Calculated properties

gaseous GeMe2(OMe), name: methoxodimethylgermanium
functional: G0W0@ωB97X-D3(BJ)//ωB97X-D3(BJ)
remark: not checked against measurements
ionisation energy of occupied level 7, counted from the highest, degenerate levels grouped: 13.7 eV
ionisation energy of occupied level 8, counted from the highest, degenerate levels grouped: 14.1 eV
ionisation energy of occupied level 9, counted from the highest, degenerate levels grouped: 14.5 eV
ionisation energy of occupied level 10, counted from the highest, degenerate levels grouped: 14.6 eV
ionisation energy of occupied level 11, counted from the highest, degenerate levels grouped: 14.7 eV
ionisation energy of occupied level 12, counted from the highest, degenerate levels grouped: 15.2 eV

gaseous RuO(OH)2, name: dihydroxooxoruthenium
functional: G0W0@ωB97X-D3(BJ)//ωB97X-D3(BJ)
remark: not checked against measurements; a ground state's spin is unsure
ionisation energy of occupied level 7, counted from the highest, degenerate levels grouped: 13.1 eV
ionisation energy of occupied level 8, counted from the highest, degenerate levels grouped: 14.0 eV
ionisation energy of occupied level 9, counted from the highest, degenerate levels grouped: 14.3 eV
ionisation energy of occupied level 10, counted from the highest, degenerate levels grouped: 14.7 eV
ionisation energy of occupied level 11, counted from the highest, degenerate levels grouped: 15.2 eV
ionisation energy of occupied level 12, counted from the highest, degenerate levels grouped: 17.2 eV